Calculated properties

tantalum disilicide (P6$_{2}$22), Bi incorporated on the Ta sublattice (Bi$_{\mathrm{Ta}}$), Δμ$_{i}$ ≤ 0 and vacancy E$_{f}$ ≥ 0 as the only bounds on the rich limits, no limits from other compounds by optB86b-vdW on r2SCAN geometries (remark: not checked against measurements) -> heat of solution of bulk bismuth at the Ta-rich limit 6.34 eV, heat of solution of bulk bismuth at the Si-rich limit 4.98 eV
vanadium mononitride (P$\bar{6}$m2), Os incorporated on the N sublattice (Os$_{\mathrm{N}}$) by RPBE on r2SCAN geometries (remark: not checked against measurements) -> solution energy of Os relative to bulk Os and N$_{2}$ 9.89 eV
amorphous phase of Sc$_{2}$O$_{3}$, one Ne atom, lowest-energy site in one cell, centered 2.47 Å from the nearest atom of the pristine glass, shortest contact Ne–O 2.54 Å by rev-vdW-DF2 on r2SCAN+rVV10 geometries (remark: not checked against measurements; a learned potential made the glass) -> dissolution energy (referenced to the free gas, negative if favorable) 0.53 eV
dinickel silicide (Pnma), Mo incorporated on the Si sublattice (Mo$_{\mathrm{Si}}$) by RPBE on r2SCAN geometries (remark: not checked against measurements) -> solution energy of Mo relative to bulk Mo and bulk Si 2.69 eV